First-principles data

crystal; case; theory; remark; binding energy Eb of the zirconium 3d5/2 level with respect to the vacuum level of the surface without adsorbates (calibrated to one measured line) [eV]
bare (-111) surface of monoclinic ZrO2; "surface Zr atom (bonded to 6 O, and to N of the adsorbate; 0.9 Å below the adsorbate-free surface's top heavy atom; one of 2 alike) beside intact adsorbed Sn(NMe2)4, adsorbate coverage of 0.75 per nm²"; r2SCAN ΔSCF on r2SCAN+rVV10 geometries; "its lab check passed, but had no case like this; its calibration, in a metal, may not carry over; less sure, as electrons probably drifted into a level that the hole pulls down; less sure for a transition metal in a compound"; 186.45